Calculated properties

formula	space group	case	functional	remark	result
SiHF3 adsorbed on Rh(111)	-	-	rev-vdW-DF2	some starts fell apart, so it may be short-lived	change in zero-point energy upon adsorption 0.02 eV; q<sub>ads</sub> (Bader) -0.05 e; work function change upon adsorption at one adsorbate per 1.01 nm² -0.58 eV; harmonic ν<sub>max</sub> of the adsorbate 2292 cm-1
the reaction iPr-dad* → CH3CH(CH2)NCHCHNCH(CH3)CH3* + H* on Ni-terminated δ-Ni2Si(100) (axes b < a < c)	-	iPr-dad: 1,4-diisopropyl-1,4-diazabutadiene	r²SCAN+rVV10//rev-vdW-DF2	the same calculation in rev-vdW-DF2 missed its lab check	E<sub>a</sub> from the adsorbed reactant 1.36 eV; apparent activation barrier, referenced to the gas-phase reactant -1.76 eV
gas-phase EI fragmentation SiH<sub>2</sub>(C<sub>2</sub>H<sub>4</sub>) + e⁻ → [SiH(C<sub>2</sub>H<sub>4</sub>)]⁺ (rearrangement ion) + H + 2e⁻	-	-	r²SCAN-D4//ωB97X-D3(BJ)	not checked against measurements	thermochemical reaction threshold ΔE(0 K) 10.80 eV
In-substituted wurtzite AlN (8.33% cation-site substitution)	-	(0001) film, -1% epitaxial strain, one Al<sub>44</sub>In<sub>4</sub>N<sub>48</sub> SQS supercell, single-domain state	r²SCAN+rVV10	-	clamped-ion piezoelectric coefficient e33 -0.53 C m⁻²; e33, ionic part 1.80 C m⁻²; clamped-ion elastic constant C33 482 GPa
InGaZnO<sub>4</sub> in a low-density amorphous state at 4.75 g/cm³	-	H atom (neighbours Zn at 1.73 Å (which has 3 O), In at 1.87 Å (3 O); nearest O at 2.65 and 2.69 Å) at an O vacancy holding one H (charge +1; as H on metal; the missing O was bonded to 2 In and 1 Ga; nearest metals Ga at 1.9 Å, In at 2.4 Å, In at 2.9 Å, Zn at 3.3 Å and Zn at 4.0 Å)	r²SCAN	such values missed their lab check, which had only other elements; a learned potential made the glass	quadrupolar coupling C_Q(²H) 0.050 MHz; asymmetry η<sub>Q</sub> of the quadrupole coupling tensor 0.55
gaseous MoOCl4	-	name: tetrachlorooxomolybdenum	ωB97M-V//ωB97X-D3(BJ)	-	cation relaxation energy (E<sub>relaxed</sub> − E<sub>neutral</sub> geometry) -0.95 eV; anion energy change on optimisation from the neutral molecule's geometry -0.28 eV
fcc Cu(111) / AlNi-terminated Cmmm Ni5Al3(001) junction	-	lowest layer listed first, 14 and 3 surface cells matched, strain within 2.5%, close-packed rows parallel	LAK + Landauer transport	the same calculation in r2SCAN missed its lab check on sharp joins of pure metals; an idealized interface	AR 1.54 fΩ m²; average electron reflection coefficient, incident from the bottom Cu 68.3 %; ⟨R⟩ from the top Ni<sub>5</sub>Al<sub>3</sub> side 41.1 %; Landauer conductance divided by cross-sectional area 0.3549 ×10¹⁵ S/m²
aqueous-phase Ge–Cl scission of Ge(OH)<sub>3</sub>-Cl by the OH⁻ ion	-	3 additional explicit water molecules, 1 M etchant, associative mechanism	r²SCAN-D4/SMD//B3LYP-D4	this method missed its lab check; in ωB97M-V/SMD it lies below a neighboring minimum, so is no barrier from that side	ΔG‡(TS1) vs. separated reactants (Ge–O formation, 25 °C) -0.4 kJ mol⁻¹; ΔG of TS2 vs. separated reactants (H transfer, 25 °C) -3.7 kJ mol⁻¹; TS3 free energy relative to infinitely separated reactants (Ge–Cl scission with 2 H transfers, T = 25 °C) -10.0 kJ mol⁻¹
β-Si<sub>3</sub>N<sub>4</sub>	-	N vacancy defect complexed with C at the N position, -1 charge state, S = 1/2, on a 3-fold coordinated N site (mean N–Si distance 1.73 Å) and a 3-fold one (mean N–Si distance 1.74 Å), near-Cs symmetry	HSE	-	total net spin on carbon atoms 0.01 electrons; total net spin on nitrogen atoms 0.29 electrons; total net spin on silicon atoms 0.70 electrons
monoclinic HfO2	P21/c	Al on Hf's site next to N on O's site, in its lowest form at each charge	DD-r²SCAN	the pair may not be bound; its two charges lie on unlike sites or axes; not checked against measurements	(−2/+2) level relative to the valence band maximum 2.80 eV; pressure coefficient of the energy separation from the VBM up to the (+2/-2) level 6 meV/GPa; pressure coefficient of the (+2/-2) transition level relative to the conduction band, as depth below the CBM 2 meV/GPa
the reaction cyclo[C(CH2CH2)CHCHCHCH]* → cyclo[C(CHCH2)CHCHCHCH]* + H* on Ru(10-11)	-	-	rev-vdW-DF2	not checked against measurements	reaction energy at infinite separation of the adsorbed species -0.75 eV
clean Cu(111)	-	reaction [C6H4N3]* + HfCp(NMe2)3 → NMe2* + [C6H4N3]Hf(C5H5)(NMe2)2* (HfCp(NMe2)3 = (cyclopentadienyl)tris(dimethylamido)hafnium) at a full inhibitor layer of benzotriazole (bound by benzotriazole → C6H4N3* + ½ H2; 4.7 per nm²), less one molecule per cell,, at a gas pressure of 10 Pa, in a 1.48 nm² simulation cell	transition-state theory on optB88-vdW//r²SCAN+rVV10	not checked against measurements; a higher saddle may lie on the way; a surface atom is drawn up, over an unknown barrier; from a constrained structure, not a true saddle; with estimated vibrations	base-10 logarithm of the unimolecular rate constant from the adsorbed state in s⁻¹ at 250 °C -8.2
the reaction CCHCHCHCO* → CCHCCHCO* + H* on Co(0001)	-	-	rev-vdW-DF2	-	d<sub>TS</sub>(C-H), breaking bond 1.61 angstrom; transition-state imaginary-mode wavenumber with immobile slab atoms, sign dropped 809 cm-1; net charge on the adsorbate at the saddle point (Bader partitioning) -1.45 e; E<sub>ZPE</sub>(TS) − E<sub>ZPE</sub>(IS) -0.18 eV
single-atom Hf on a free-standing graphene monolayer with a C divacancy	-	-	RPBE on r²SCAN+rVV10 geometries	not checked against measurements; leaving the opening costs more	ΔE‡ for passage through the sheet, relative to the landing site 1.98 eV
orthorhombic PtSn<sub>4</sub>	Ccce	r2SCAN-optimized geometry with lattice parameters c < a < b	LAK	-	G/A (ballistic) across (001) 0.255 ×10¹⁵ S/m²; G/A (ballistic) across (100) 0.238 ×10¹⁵ S/m²; G/A (ballistic) across (010) 0.263 ×10¹⁵ S/m²; G/A (ballistic) across (110) 0.251 ×10¹⁵ S/m²; G/A (ballistic) across (101) 0.252 ×10¹⁵ S/m²; G/A (ballistic) across (011) 0.275 ×10¹⁵ S/m²
amorphous In-Ga-Zn-O (In:Ga:Zn = 1:1:4)	-	O atom (bonded to 1 Ga and 2 Zn; 3.65 Å from the defect) at an O vacancy (charge +2; the missing O was bonded to 1 In and 3 Zn; nearest metals In at 1.6 Å, Zn at 2.5 Å, Zn at 2.5 Å, Zn at 2.7 Å and Ga at 3.0 Å)	HSE06 on r²SCAN geometries	such values missed their lab check; a learned potential made the glass	oxygen-17 quadrupolar coupling C_Q -4.73 MHz
B- and P-doped silica glass with B:P:Si = 3:2:14 (simulated as Si<sub>28</sub>B<sub>6</sub>P<sub>4</sub>O<sub>75</sub>)	-	one NH3 molecule, at the limiting constriction of one cell, ringed by 7 Si, 1 B, 1 P and 9 O atoms, centre 2.09 Å from the nearest atom of the unperturbed matrix, nearest contact H–O at 2.24 Å	transition-state theory on r²SCAN+rVV10	not checked against measurements; the glass is a bond-switching model; may hold only below about 10^-1 Pa; a lower path may be missing; uncertain by an order of magnitude or more; a real film may be far more permeable	log10 of that cell's dilute-gas permeability in mol/(m s Pa) at 25 °C -23.1
gaseous CF3CH2CH3⁺	-	doublet, cation of: 1,1,1-trifluoropropane	ωB97X-D3(BJ)	-	shortest C–H bond length 1.090 angstrom; longest bonded C–H distance 1.114 angstrom; shortest C–C bond length 1.463 angstrom; max. bond length d(C-C) 1.963 angstrom; bond length r(C-F) 1.286 angstrom
clean Si(001)-2×1, with its top layer of Ge	-	reaction N (adatom) + Ge (top layer) → N (top layer) + Ge (adatom) (incorporation of an adatom), simulation cell of area 2.36 nm²	r²SCAN+rVV10	-	Hirshfeld charge of the N atom (as an adatom) -0.33 e; Hirshfeld charge of the N atom (in the top layer) -0.33 e
α-Al<sub>2</sub>O<sub>3</sub>	R-3c	oxygen monovacancy (V_O), q = +2, without phonon-carrier scattering, orientational average	PBEsol (partly with r²SCAN force constants) + T-matrix and Boltzmann transport	the same calculation in r2SCAN missed its lab check on dopants that give free carriers; the defect's scattering is probably a little low; a lower structure may have been missed; this charge state may not be the stable one	lattice contribution to the thermal conductivity at 300 K with 1 × 10¹⁷ defects per cm³ 36.5 W/m·K; κ<sub>lat</sub>(300 K) at a defect concentration of 1×10¹⁸ cm⁻³ 36.4 W/m·K; 300 K lattice thermal conductivity at a defect density of 1E19 cm-3 35.6 W/m·K; lattice thermal conductivity κ<sub>L</sub> (300 K, 1e20 defects/cm³) 30.1 W/m·K; lattice thermal conductivity at 300 K for a defect concentration of 1 × 10²¹ cm⁻³ 16.2 W/m·K
CH<sub>3</sub>OH* → CH<sub>3</sub>O* + H* on Mo(110) precovered with 2.7 CH<sub>2</sub>CHCH<sub>2</sub>/nm²	-	A = 1.12 nm²	harmonic transition-state theory on RPBE//rev-vdW-DF2	-	log10 k<sub>f</sub>(200 °C) in s⁻¹ 10.5; log10 k<sub>f</sub>(300 °C) in s⁻¹ 11.0; log10 k<sub>f</sub>(400 °C) in s⁻¹ 11.3; log10 of the backward rate constant in site⁻¹ s⁻¹ at 300 °C and unit coverages -0.7
pristine AlN(11-20)	-	reaction AlCH3(g) → AlCH3* (adsorption of a growth species), simulation cell of area 1.07 nm²	r²SCAN+rVV10	charges from the smooth valence density	Bader charge of the adsorbed Al atom 0.92 e; Bader charge of the adsorbed C atom -1.00 e
gas-phase reaction CH3NNH → CH3NN + H	-	-	a collision-limit estimate on r²SCAN-D4//PBE0-D3(BJ) with Lindemann falloff	not checked against measurements	log10 of the upper limit to the rate constant in s⁻¹ at 300 °C in 100 Pa of N<sub>2</sub> -8.6
gas-phase reaction Mo(NEtMe)6 + NH3 → Mo(NH2)(NEtMe)5 + HNEtMe	-	-	PBE0-D3(BJ)	-	absolute value of the TS imaginary frequency 1074 cm-1; d<sub>TS</sub>(N-H), breaking bond 1.194 angstrom; d<sub>TS</sub>(Mo-N), breaking bond 2.406 angstrom; d<sub>TS</sub>(N-H), forming bond 1.345 angstrom; d<sub>TS</sub>(Mo-N), forming bond 2.250 angstrom